Computed values

crystal & space group & method & remark & formation energy [eV atom⁻¹] \\
\hline
Au2InSb2 & P63/mmc & GGA-PBEsol & - & -0.07 \\
Cu2RhAl3 & P4/mmm & r²SCAN & - & -0.54 \\
TaMoPt4 & Pmmm & MACE-MPA-0 (machine-learned potential) & - & -0.55 \\
ZrSnTeS2Se & Cm & r²SCAN & doubtful: it includes the strain energy of another functional's geometry & -0.89 \\